DFT results

With HSEsol, we obtain for hexagonal NiGaO3 in P6_3/mmc, No. 194 a calculated energy band gap of 0.0 eV.